DFT-PBEsol predicts that a (110)-oriented Fe2CoNi surface (P4/mmm, #123) (4.1 Å slab) has a mean nearest-neighbour (NN) spacing of 2.357 Å, a slab thickness between the outermost nuclei of 2.190 Å and a separation of the closest pair of atoms of 2.349 Å.

DFT-PBEsol gives a (110)-oriented AuAgIn surface (F-43m, #216) (6.8 Å slab) a mean nearest-neighbour (NN) spacing of 2.716 Å, a slab thickness between the outermost nuclei of 4.582 Å and a separation of the closest pair of atoms of 2.701 Å.

DFT-PBE predicts that a (010)-oriented TiNbO4 surface (Cmmm, #65) (13.6 Å slab) has a mean nearest-neighbour (NN) spacing of 1.962 Å, a slab thickness between the outermost nuclei of 12.96 Å and a separation of the closest pair of atoms of 1.829 Å.

DFT-PBEsol gives a (100)-oriented YCu2Ge2 surface (I4/mmm, #139) (4.0 Å slab) a mean nearest-neighbour (NN) spacing of 2.508 Å, a slab thickness between the outermost nuclei of 2.526 Å and a separation of the closest pair of atoms of 2.401 Å.

DFT-PBEsol gives a (110)-oriented cubic AlP surface (13.6 Å slab) a mean nearest-neighbour (NN) spacing of 2.347 Å, a slab thickness between the outermost nuclei of 11.97 Å and a separation of the closest pair of atoms of 2.320 Å.

DFT-PBE gives the (110) surface of fluorite-type Al2Cu (Fm-3m) (12.3 Å film) a mean nearest-neighbour (NN) spacing of 2.497 Å, a slab thickness between the outermost nuclei of 10.25 Å and a separation of the closest pair of atoms of 2.491 Å.

DFT (LDA) gives a (11-20)-oriented VMoN2 surface (P63/mmc, #194) (4.2 Å slab) a mean nearest-neighbour (NN) spacing of 1.968 Å, a slab thickness between the outermost nuclei of 2.628 Å and a separation of the closest pair of atoms of 1.935 Å.

DFT-PBEsol predicts that the (100) surface of Ga5As4Sb (Imm2) (4.1 Å film) has a mean nearest-neighbour (NN) spacing of 2.435 Å, a slab thickness between the outermost nuclei of 3.175 Å and a separation of the closest pair of atoms of 2.411 Å.

DFT-PBE predicts that a (10-10)-oriented delta′-NbN surface (P63/mmc, #194) (5.2 Å slab) has a mean nearest-neighbour (NN) spacing of 2.133 Å, a slab thickness between the outermost nuclei of 3.785 Å and a separation of the closest pair of atoms of 2.117 Å.

DFT-PBEsol predicts that a (11-20)-oriented Cd2Hg2SeTe3 surface (P3m1, #156) (4.5 Å slab) has a mean nearest-neighbour (NN) spacing of 2.674 Å, a slab thickness between the outermost nuclei of 2.926 Å and a separation of the closest pair of atoms of 2.553 Å.

DFT-PBEsol gives a (101)-oriented ordered Ca2Si0.5Ge0.5 surface (P4/mmm, #123) (12.3 Å slab) a mean nearest-neighbour (NN) spacing of 3.072 Å, a slab thickness between the outermost nuclei of 10.24 Å and a separation of the closest pair of atoms of 3.058 Å.

DFT-PBE gives a (11-20)-oriented TiNbN2 surface (P-6m2, #187) (8.8 Å slab) a mean nearest-neighbour (NN) spacing of 2.089 Å, a slab thickness between the outermost nuclei of 7.219 Å and a separation of the closest pair of atoms of 1.969 Å.

DFT-PBEsol gives a (010) film of TiVS2 (about 12 Å thick (on the ordered crystal's own axes), with Hf for the outermost Ti) a mean nearest-neighbour (NN) spacing of 2.355 Å, a height difference Δz between the highest and lowest atoms of 10.92 Å and a nearest-neighbour separation between a substitutional atom and the host film of 2.372 Å.

DFT-PBE predicts that a (11-20)-oriented TiCuAl surface (P3m1, #156) (4.2 Å slab) has a mean nearest-neighbour (NN) spacing of 2.558 Å, a slab thickness between the outermost nuclei of 2.845 Å and a separation of the closest pair of atoms of 2.427 Å.

DFT-PBEsol predicts that a (11-20)-oriented Ag2CuAl surface (P3m1, #156) (7.1 Å slab) has a mean nearest-neighbour (NN) spacing of 2.546 Å, a slab thickness between the outermost nuclei of 5.681 Å and a separation of the closest pair of atoms of 2.409 Å.

DFT-PBEsol gives the (11-20) surface of NbAlMo (P3m1) (9.0 Å film) a mean nearest-neighbour (NN) spacing of 2.632 Å, a slab thickness between the outermost nuclei of 6.723 Å and a separation of the closest pair of atoms of 2.571 Å.

DFT-PBEsol predicts that the (001) surface of Ta2VC3 (Immm) (18.5 Å film) has a mean nearest-neighbour (NN) spacing of 2.134 Å, a slab thickness between the outermost nuclei of 16.86 Å and a separation of the closest pair of atoms of 2.058 Å.

DFT (LDA) predicts that the (11-20) surface of CuZn (R-3m) (3.9 Å film) has a mean nearest-neighbour (NN) spacing of 2.465 Å, a slab thickness between the outermost nuclei of 2.593 Å and a separation of the closest pair of atoms of 2.349 Å.

DFT-PBEsol predicts that a (0001)-oriented MnFe2Ni9 surface (P-3m1, #164) (12.1 Å slab) has a mean nearest-neighbour (NN) spacing of 2.444 Å, a slab thickness between the outermost nuclei of 10.05 Å and a separation of the closest pair of atoms of 2.425 Å.

DFT-PBEsol gives a (010)-oriented ordered In0.25Ga0.75N surface (Cm, #8) (8.2 Å slab) a mean nearest-neighbour (NN) spacing of 1.927 Å, a slab thickness between the outermost nuclei of 6.873 Å and a separation of the closest pair of atoms of 1.841 Å.

DFT (LDA) gives a (001)-oriented Ti2Ag surface (I4/mmm, #139) (6.0 Å slab) a mean nearest-neighbour (NN) spacing of 2.800 Å, a slab thickness between the outermost nuclei of 3.884 Å and a separation of the closest pair of atoms of 2.800 Å.

DFT-PBEsol predicts that the (11-20) surface of HfZrSe4 (R-3m) (5.0 Å film) has a mean nearest-neighbour (NN) spacing of 2.614 Å, a slab thickness between the outermost nuclei of 2.986 Å and a separation of the closest pair of atoms of 2.602 Å.

DFT-r2SCAN gives a (001) film of SrTe (about 13 Å thick, with Sn for the outermost Sr) a mean nearest-neighbour (NN) spacing of 3.113 Å, a height difference Δz between the highest and lowest atoms of 9.886 Å and a nearest-neighbour separation between a substitutional atom and the host film of 3.033 Å.

DFT-PBEsol gives a (110)-cut slab of PdAu (roughly 10 Å in thickness, a {100} face of the cubic parent, outermost gold substituted with copper) a mean nearest-neighbour (NN) spacing of 2.669 Å, a height difference Δz between the highest and lowest atoms of 7.752 Å and a nearest-neighbour separation between a substitutional atom and the host film of 2.601 Å.

DFT-PBEsol gives a (10-10)-oriented MnSe surface (P63/mmc, #194) (9.8 Å slab) (remark: not the ground state) a mean nearest-neighbour (NN) spacing of 2.580 Å, a slab thickness between the outermost nuclei of 8.768 Å and a separation of the closest pair of atoms of 2.572 Å.

DFT-r2SCAN predicts that the (100) surface of Ga4AlPAs4 (Imm2) (4.0 Å film) has a mean nearest-neighbour (NN) spacing of 2.354 Å, a slab thickness between the outermost nuclei of 2.607 Å and a separation of the closest pair of atoms of 2.284 Å.

DFT (LDA) predicts that the (010) surface of TiTaWMo (Cmm2) (6.8 Å film) has a mean nearest-neighbour (NN) spacing of 2.668 Å, a slab thickness between the outermost nuclei of 4.619 Å and a separation of the closest pair of atoms of 2.641 Å.

DFT (LDA) gives the (11-20) surface of Ga2AlP3 (P3m1) (3.8 Å film) a mean nearest-neighbour (NN) spacing of 2.269 Å, a slab thickness between the outermost nuclei of 2.341 Å and a separation of the closest pair of atoms of 2.262 Å.

DFT-PBEsol predicts that the (0001) surface of Li2MnO2 (P-3m1) (10.5 Å film) has a mean nearest-neighbour (NN) spacing of 1.995 Å, a slab thickness between the outermost nuclei of 9.062 Å and a separation of the closest pair of atoms of 1.934 Å.

r2SCAN+D3(BJ) predicts that a sheet of 3R-NbS2 (R3m) (5 layers) has a mean nearest-neighbour (NN) spacing of 2.472 Å, a height difference Δz between the highest and lowest atoms of 27.39 Å and an average layer-to-layer distance of 6.071 Å.

DFT-PBEsol predicts that a (001)-oriented LiCoAs surface (P4/nmm, #129) (6.1 Å slab) has a mean nearest-neighbour (NN) spacing of 2.437 Å, a slab thickness between the outermost nuclei of 3.886 Å and a separation of the closest pair of atoms of 2.323 Å.

DFT-PBE gives a (010)-oriented TaNb3AsP3 surface (Cm, #8) (8.4 Å slab) a mean nearest-neighbour (NN) spacing of 2.481 Å, a slab thickness between the outermost nuclei of 7.037 Å and a separation of the closest pair of atoms of 2.381 Å.